Simulation summary

At the M06-SX level, LiTiRhSn in F-43m (remark: doubtful) shows a directionally averaged hole effective mass (harmonic mean) of 0.794 mₑ.

At the PBEsol level, Cu2MnI4 in Fmm2 (constrained to the Cu2CoI4 lattice) (remark: doubtful) shows a directionally averaged hole effective mass (harmonic mean) of 0.645 mₑ.

According to r2SCAN, CaSnSb2O8 in C2/m has a directionally averaged hole effective mass (harmonic mean) of 1.672 mₑ, a Hill shear modulus of 84.88 GPa, a Hill Young's modulus EH of 219.3 GPa, a ν (Hill average) of 0.292 and a polycrystalline longitudinal sound velocity of 7.010 km/s.

According to HSE06+D3, C14H8Fe2N6O4S4 in P-1 (under 8 GPa pressure) (remark: doubtful) has a directionally averaged hole effective mass (harmonic mean) of 1.468 mₑ.